Simulation summary

crystal & space group & system & theory & remark & result \\
\hline
amorphous In-Ga oxide (In:Ga = 1:5) & - & Ga atom (neighbours O at 1.79, 1.79, 1.87 and 1.94 Å; nearest metal Ga at 2.69 Å; 2.29 Å from the defect) at interstitial H (charge +1; as a hydroxyl; nearest metals Ga at 2.3 Å, Ga at 2.5 Å, In at 2.5 Å, Ga at 2.6 Å and Ga at 3.0 Å) & HSE06 ΔSCF on r²SCAN geometries & not checked against measurements; a learned potential made the glass; without the cell's charged background, about 0.2 eV higher per unit of positive charge & ΔBE(Ga 2p) relative to the Ga mean in the defect-free film -0.06 eV \\
coherently strained Al0.25Ga0.75N on GaN(0001) & - & Ga atom (bonded to 3 N at 1.96 to 2.01 Å; 1.9 Å from the defect's centre; 1.6 Å into the Al0.25Ga0.75N from the interface at the Ga face (0001) of GaN) at an N vacancy (charge 0; spin moment 1 μB; 1.0 Å into the Al0.25Ga0.75N from the interface at the Ga face (0001) of GaN) in a stack & HSE06 ΔSCF & atoms' shifts narrowly missed their lab check; one small model of the interface; the alloy is an ordered stand-in; the mean of any spin-split line & change in the same atom's Ga 2p binding energy on introducing the defect -0.23 eV \\
wurtzite GaN & - & Cu on the Ga site, charge -2, atom: Ga with 4 N at 1.88 to 1.98 Å, 3.2 Å from the defect & PBEsol ΔSCF on r²SCAN geometries & such values missed their lab check, which had only other elements & EB(Ga 2p) − EB(Ga 2p, perfect crystal) -0.95 eV \\
a-InGaO (In:Ga = 1:2) & - & Ga atom (with a share of the trapped electrons; neighbours O at 1.82, 1.98 and 1.99 Å; nearest metal Ga at 2.42 Å; 1.44 Å from the defect) at an O vacancy (charge 0; the missing O was bonded to 3 Ga; nearest metals Ga at 1.4 Å, Ga at 1.6 Å, Ga at 2.3 Å, In at 3.2 Å and In at 3.7 Å) & r²SCAN ΔSCF & not checked against measurements; a learned potential made the glass; includes a lasting rearrangement of the glass & ΔBE(Ga 2p) relative to the Ga mean in the defect-free film -0.60 eV \\
Si3N4/GaN structure with polar interfaces & - & Ga atom (bonded to 3 N at 1.96 to 2.09 Å and 1 Ga at 2.65 Å; 1.8 Å from the defect's centre; 6.2 Å into the GaN from the interface at the Ga face (0001) of GaN) at an N vacancy (charge -1; 6.0 Å into the GaN from the interface at the N face (000-1) of GaN) in a stack & PBEsol ΔSCF on HSE06 geometries & atoms' shifts narrowly missed their lab check; one small model of the interface & change in the same atom's Ga 2p binding energy on introducing the defect -0.77 eV; Ga 2p binding-energy shift excluding final-state screening, vs. the same atom with no defect -0.29 eV; final-state (screening) contribution to the Ga 2p binding energy shift relative to the same atom in the defect-free structure -0.48 eV \\
amorphous Ga2O3 (a-Ga2O3) & - & Ga atom (neighbours O at 1.90, 1.92, 1.95 and 2.07 Å; H at 1.60 Å; nearest metal Ga at 2.95 Å; 1.6 Å from the defect) at interstitial H (charge -1; as H on metal; nearest metals Ga at 1.6 Å, Ga at 2.3 Å, Ga at 3.0 Å, Ga at 3.1 Å and Ga at 3.2 Å) & HSE06 ΔSCF on r²SCAN geometries & not checked against measurements; a learned potential made the glass; usually not the lowest form at this charge; without the cell's charged background, about 0.2 eV higher per unit of positive charge & ΔBE(Ga 2p) relative to the Ga mean in the defect-free film -0.56 eV \\
amorphous Ga-Zn oxide (Ga:Zn = 2:1) & - & Ga atom (with a share of the trapped electrons; neighbours O at 1.87, 1.91 and 2.01 Å; nearest metal Ga at 2.43 Å; 1.79 Å from the defect) at an O vacancy (charge 0; the missing O was bonded to 2 Ga and 2 Zn; nearest metals Ga at 1.6 Å, Ga at 1.8 Å, Zn at 2.5 Å, Zn at 2.6 Å and Zn at 2.8 Å) & r²SCAN ΔSCF & not checked against measurements; a learned potential made the glass & ΔBE(Ga 2p) relative to the Ga mean in the defect-free film -0.18 eV \\
a-In–Ga–Zn–O with cation ratio In:Ga:Zn = 3:2:1 & - & Ga atom (neighbours O at 1.91, 1.91, 1.92, 1.95 and 2.01 Å; nearest metal In at 3.08 Å), sample 5, generated by quenching, no defect introduced & LAK ΔSCF on r²SCAN geometries & not checked against measurements; a learned potential made the glass & ΔBE(Ga 2p) relative to the Ga mean in the defect-free film 0.11 eV \\
amorphous Ga-Zn oxide (Ga:Zn = 1:1) & - & Ga atom (with a share of the trapped electrons; neighbours O at 1.82 and 1.89 Å; nearest metal Ga at 2.43 Å; 1.2 Å from the defect) at an O vacancy (charge 0; the missing O was bonded to 2 Ga and 1 Zn; nearest metals Ga at 1.2 Å, Ga at 1.7 Å, Zn at 2.7 Å, Ga at 3.1 Å and Zn at 3.3 Å) & HSE06 ΔSCF on r²SCAN geometries & not checked against measurements; a learned potential made the glass & ΔBE(Ga 2p) relative to the Ga mean in the defect-free film 0.16 eV \\
zinc-blende GaAs & F-43m & interstitial Rh, charge -1, atom: Ga with 4 As at 2.45 to 2.56 Å and 1 Rh at 2.47 Å, 2.5 Å from the defect & r²SCAN ΔSCF & such values missed their lab check, which had only other elements; one k-point can split like atoms by about 0.3 eV & EB(Ga 2p) − EB(Ga 2p, perfect crystal) -0.64 eV; initial-state Ga 2p binding-energy shift with respect to the pristine crystal -0.56 eV; final-state contribution to the Ga 2p core-level shift relative to the perfect crystal -0.08 eV \\
a-GaZnO (Ga:Zn = 5:1) & - & Ga atom (neighbours O at 1.90, 1.92, 1.94 and 2.05 Å; H at 1.60 Å; nearest metal Ga at 2.80 Å; 1.6 Å from the defect) at two interstitial H from a split H2 (charge 0; as one H on metal and a hydroxyl; the metals nearest to either H are Ga at 1.6 Å, Ga at 2.4 Å, Ga at 2.5 Å, Zn at 2.8 Å and Ga at 3.0 Å) & r²SCAN ΔSCF & not checked against measurements; a learned potential made the glass & ΔBE(Ga 2p) relative to the Ga mean in the defect-free film -0.50 eV \\
amorphous In-Ga oxide (In:Ga = 1:1) & - & Ga atom (neighbours O at 1.81, 1.83, 1.85 and 1.87 Å; nearest metal Ga at 2.95 Å; 2.35 Å from the defect) at interstitial H (charge +1; as a hydroxyl; nearest metals Ga at 2.3 Å, Ga at 2.4 Å, Ga at 2.7 Å, Ga at 2.8 Å and In at 2.9 Å) & LAK ΔSCF on r²SCAN geometries & not checked against measurements; a learned potential made the glass; without the cell's charged background, about 0.2 eV higher per unit of positive charge & ΔBE(Ga 2p) relative to the Ga mean in the defect-free film 0.71 eV \\
a-InGaO (In:Ga = 2:1) & - & Ga atom (neighbours O at 1.85, 1.89 and 1.94 Å; H at 1.58 Å; nearest metal In at 3.22 Å; 1.58 Å from the defect) at an O vacancy holding one H (charge +1; as H on metal; the missing O was bonded to 1 In and 2 Ga; nearest metals Ga at 1.9 Å, Ga at 2.5 Å, In at 2.6 Å, In at 2.9 Å and Ga at 3.6 Å) & r²SCAN ΔSCF & not checked against measurements; a learned potential made the glass; without the cell's charged background, about 0.2 eV higher per unit of positive charge & ΔBE(Ga 2p) relative to the Ga mean in the defect-free film 0.13 eV \\
a-In–Ga–Zn–O with cation ratio In:Ga:Zn = 2:3:1 & - & Ga atom (neighbours O at 1.86, 1.86, 1.91 and 2.11 Å; H at 1.63 Å; nearest metal Zn at 2.97 Å; 1.63 Å from the defect) at an O vacancy holding one H (charge -1; as H on metal; the missing O was bonded to 1 In, 2 Ga and 1 Zn; nearest metals Ga at 1.6 Å, Ga at 1.8 Å, Zn at 2.5 Å, In at 2.8 Å and Ga at 3.3 Å) & HSE06 ΔSCF on r²SCAN geometries & not checked against measurements; a learned potential made the glass; metals trap two of the electrons, and in HSE06 such forms are almost never as stable as charge +1; without the cell's charged background, about 0.2 eV higher per unit of positive charge & ΔBE(Ga 2p) relative to the Ga mean in the defect-free film -0.62 eV \\
a-In–Ga–Zn–O with cation ratio In:Ga:Zn = 1:3:2 & - & Ga atom (neighbours O at 1.80, 1.81, 1.85 and 1.91 Å; nearest metal Ga at 2.85 Å; 2.44 Å from the defect) at interstitial H (charge +1; as a hydroxyl; nearest metals Ga at 2.4 Å, Ga at 2.5 Å, Ga at 2.5 Å, Zn at 2.6 Å and In at 3.1 Å) & LAK ΔSCF on r²SCAN geometries & not checked against measurements; a learned potential made the glass; without the cell's charged background, about 0.2 eV higher per unit of positive charge & ΔBE(Ga 2p) relative to the Ga mean in the defect-free film 0.34 eV \\
SiO2/Al0.25Ga0.75N structure with polar interfaces & - & Ga atom (bonded to 1 O at 1.90 Å and 3 N at 1.91 to 1.94 Å; bonded to the added O; 1.4 Å into the Al0.25Ga0.75N from the interface at the N face (000-1) of Al0.25Ga0.75N) at an N dangling bond (backed by two Ga and one Al) with O in place of the N (charge 0; 1.1 Å into the Al0.25Ga0.75N from the interface at the N face (000-1) of Al0.25Ga0.75N) in a stack & PBEsol ΔSCF on HSE06 geometries & atoms' shifts narrowly missed their lab check; one small model of the interface & Ga 2p XPS peak shift towards higher binding energy from the mean peak position inside defect-free Al0.25Ga0.75N 0.56 eV; initial-state contribution to the Ga 2p core-level shift relative to the mean line position inside defect-free Al0.25Ga0.75N 0.29 eV; Ga 2p final-state shift vs. the average peak position in the interior of the pristine Al0.25Ga0.75N 0.27 eV \\
amorphous Ga-Zn oxide (Ga:Zn = 1:2) & - & metal atom (of those within 4 Å) whose 1s level changes most at an O vacancy (charge +2) & HSE06 ΔSCF on r²SCAN geometries & not checked against measurements; a learned potential made the glass; without the cell's charged background, about 0.2 eV higher per unit of positive charge; some sites include a lasting rearrangement of the glass & mean Ga 2p core-level binding-energy shift over 6 Ga sites (relative to the Ga mean in the defect-free film) 0.47 eV; Ga 2p binding energy minus its mean value in the defect-free film (minimum over 6 Ga sites) -0.35 eV; XPS binding-energy shift of Ga 2p from the gallium average in the defect-free film (highest value among 6 sites where the probed atom is Ga) 1.07 eV; ΔEB(Ga 2p) relative to the Ga average in the defect-free film (mean of the 3 sites coordinated to 3 O) 0.88 eV; ΔEB(Ga 2p) relative to the Ga average in the defect-free film (mean of the 3 sites coordinated to 4 O) 0.05 eV \\
a-In–Ga–Zn–O with cation ratio In:Ga:Zn = 2:1:2 & - & Ga atom (with a share of the trapped electrons; neighbours O at 1.86, 1.95 and 1.98 Å; nearest metal In at 2.62 Å; 1.84 Å from the defect) at an O vacancy holding one H (charge -1; as H on metal; the missing O was bonded to 3 In and 1 Ga; nearest metals Ga at 1.8 Å, In at 2.2 Å, In at 2.4 Å, In at 2.5 Å and Ga at 3.4 Å) & LAK ΔSCF on r²SCAN geometries & not checked against measurements; a learned potential made the glass; it may ionize in a larger cell; metals trap two of the electrons, and in HSE06 such forms are almost never as stable as charge +1; without the cell's charged background, about 0.2 eV higher per unit of positive charge & ΔBE(Ga 2p) relative to the Ga mean in the defect-free film -0.35 eV \\
Al2O3 on (0001)-oriented GaN & - & Ga atom (bonded to 3 N at 1.86 to 1.88 Å; 2.0 Å from the defect's centre; 4.1 Å into the GaN from the interface at the Ga face (0001) of GaN) at interstitial H (charge +1; 2.2 Å into the GaN from the interface at the Ga face (0001) of GaN) in a stack & PBEsol ΔSCF on HSE06 geometries & atoms' shifts narrowly missed their lab check; one small model of the interface; the glass has partly ordered & change in the same atom's Ga 2p binding energy on introducing the defect 1.09 eV; Ga 2p binding-energy shift excluding final-state screening, vs. the same atom with no defect 1.23 eV; final-state (screening) contribution to the Ga 2p binding energy shift relative to the same atom in the defect-free structure -0.14 eV \\
a-In–Ga–Zn–O with cation ratio In:Ga:Zn = 1:3:6 & - & Ga atom (with a share of the trapped electrons; neighbours O at 1.89, 1.92 and 1.93 Å; nearest metal Zn at 2.37 Å; 3.08 Å from the defect) at an O vacancy holding one H (charge -1; as H on metal; the missing O was bonded to 2 Ga and 2 Zn; nearest metals Zn at 1.8 Å, Zn at 2.2 Å, Ga at 2.7 Å, Ga at 3.1 Å and Ga at 3.4 Å) & r²SCAN ΔSCF & not checked against measurements; a learned potential made the glass; it may ionize in a larger cell; metals trap two of the electrons, and in HSE06 such forms are almost never as stable as charge +1; without the cell's charged background, about 0.2 eV higher per unit of positive charge & ΔBE(Ga 2p) relative to the Ga mean in the defect-free film -0.68 eV \\
4H-SiC & - & Ga-O pair (Ga_Si–O_C), 4H polytype, charge -1, on the C site with 4 Si at 1.89 Å and the Si site with 4 C at 1.89 to 1.90 Å, atom: Ga with 3 C at 1.98 to 2.08 Å and 1 O at 2.25 Å, part of the defect & HSE06 ΔSCF on r²SCAN geometries & such values missed their lab check, which had only other elements & Ga 2p core-level binding energy shift relative to substitutional Ga on the Si site in charge state -1 0.13 eV \\
amorphous In-Ga-Zn oxide (In:Ga:Zn = 5:1:6) & - & metal with a share of the trapped electrons at an O vacancy (charge 0) & LAK ΔSCF on r²SCAN geometries & not checked against measurements; a learned potential made the glass; some sites may ionize in a larger cell; some sites include a lasting rearrangement of the glass & mean Ga 2p core-level binding-energy shift over 7 Ga sites (relative to the Ga mean in the defect-free film) -0.48 eV; Ga 2p binding energy minus its mean value in the defect-free film (minimum over 7 Ga sites) -0.97 eV; XPS binding-energy shift of Ga 2p from the gallium average in the defect-free film (highest value among 7 sites where the probed atom is Ga) 0.02 eV; 1-standard-deviation spread of the Ga 2p XPS chemical shift over the 7 sites at which that atom is gallium 0.30 eV; mean In 3d core-level binding-energy shift over 26 In sites (relative to the In mean in the defect-free film) -0.32 eV; In 3d binding energy minus its mean value in the defect-free film (minimum over 26 In sites) -0.79 eV \\
a-Al2O3 on a-In3GaZn2O8 & - & Ga atom (bonded to 4 O at 1.91 to 2.08 Å and 1 N at 2.04 Å; bonded to the added N; 1.0 Å into the amorphous In3GaZn2O8 from the interface) at an O vacancy with added N (charge +1; 0.1 Å into the amorphous In3GaZn2O8 from the interface) in a stack & r²SCAN ΔSCF on HSE06 geometries & atoms' shifts narrowly missed their lab check; one small model of the interface & gallium 2p binding energy minus its average over the interior of the amorphous In3GaZn2O8 lacking the defect 0.54 eV \\
Al2O3/Ga-terminated GaAs(001) & - & Ga atom (bonded to 1 O at 1.85 Å and 2 As at 2.35 to 2.40 Å; 0.0 Å from the defect's centre; 1.1 Å into the GaAs from the interface) at a Ga dangling bond (backed by two As and one O) (charge +1; 1.1 Å into the GaAs from the interface) in a stack & PBEsol ΔSCF on HSE06 geometries & atoms' shifts narrowly missed their lab check; one small model of the interface & change in the same atom's Ga 2p binding energy on introducing the defect 0.86 eV; Ga 2p binding-energy shift excluding final-state screening, vs. the same atom with no defect 0.99 eV; final-state (screening) contribution to the Ga 2p binding energy shift relative to the same atom in the defect-free structure -0.13 eV \\
Al2SiO5 on GaN(0001) & - & Ga atom (bonded to 3 N at 1.91 to 1.93 Å and 1 S at 2.23 Å; bonded to the added S; 1.7 Å into the GaN from the interface at the N face (000-1) of GaN) at an N dangling bond (backed by three Ga) with S in place of the N (charge +1; spin moment 1 μB; 0.6 Å into the GaN from the interface at the N face (000-1) of GaN) in a stack & r²SCAN ΔSCF on HSE06 geometries & atoms' shifts narrowly missed their lab check; one small model of the interface; the mean of any spin-split line; its carriers may lie in a trap of the stack's own & change in the same atom's Ga 2p binding energy on introducing the defect 0.48 eV \\
Si3N4/Al0.25Ga0.75N structure with polar interfaces & - & Ga atom (bonded to 4 N at 1.84 to 1.97 Å; 1.8 Å from the defect's centre; 1.5 Å into the Al0.25Ga0.75N from the interface at the N face (000-1) of Al0.25Ga0.75N) at an N dangling bond (backed by three Ga) (charge -1; 1.0 Å into the Al0.25Ga0.75N from the interface at the N face (000-1) of Al0.25Ga0.75N) in a stack & r²SCAN ΔSCF on HSE06 geometries & atoms' shifts narrowly missed their lab check; one small model of the interface & change in the same atom's Ga 2p binding energy on introducing the defect -0.95 eV \\
amorphous In-Ga-Zn oxide (In:Ga:Zn = 1:4:1) & - & Ga atom (neighbours O at 1.84, 1.85 and 1.85 Å; H at 1.54 Å; nearest metal Zn at 2.90 Å; 1.54 Å from the defect) at an O vacancy with one H 2.0 Å away (charge -1; as H on metal; the missing O was bonded to 1 In and 2 Ga; the metals nearest to the vacant site are Ga at 1.5 Å, In at 1.6 Å, Ga at 2.3 Å, Ga at 3.3 Å and Zn at 3.6 Å) & r²SCAN ΔSCF & not checked against measurements; a learned potential made the glass; metals trap two of the electrons, and in HSE06 such forms are almost never as stable as charge +1; without the cell's charged background, about 0.2 eV higher per unit of positive charge & ΔBE(Ga 2p) relative to the Ga mean in the defect-free film -0.35 eV \\
SiO2/GaN structure with polar interfaces & - & Ga atom (bonded to 3 O at 1.77 to 1.95 Å and 1 N at 1.95 Å; 2.4 Å from the defect's centre; 1.2 Å into the amorphous SiO2 from the interface at the N face (000-1) of GaN) at interstitial H (charge +1; 3.4 Å into the amorphous SiO2 from the interface at the N face (000-1) of GaN) in a stack & HSE06 ΔSCF & atoms' shifts narrowly missed their lab check; one small model of the interface & change in the same atom's Ga 2p binding energy on introducing the defect 1.41 eV \\
amorphous In-Ga-Zn oxide (In:Ga:Zn = 1:2:1) & - & Ga atom (neighbours O at 1.91, 1.95, 2.00 and 2.06 Å; H at 1.67 Å; nearest metal Zn at 2.90 Å; 1.67 Å from the defect) at an O vacancy holding two H (charge +2; as one H on metal and a hydroxyl; the missing O was bonded to 1 In, 1 Ga and 1 Zn; nearest metals Zn at 1.9 Å, Ga at 2.1 Å, In at 2.9 Å, Ga at 3.3 Å and Ga at 3.3 Å) & r²SCAN ΔSCF & not checked against measurements; a learned potential made the glass; without the cell's charged background, about 0.2 eV higher per unit of positive charge & ΔBE(Ga 2p) relative to the Ga mean in the defect-free film 0.13 eV \\